crystal & symmetry & functional & V/N [Å3/atom] \\
\hline
TiReSn$_{2}$S$_{8}$ & C2/m & r2SCAN+D3(BJ) & 21.6 \\